DFT-PBEsol gives rhombohedral Lu6MoO12 a calculated minimum vertical band gap of 2.027 eV.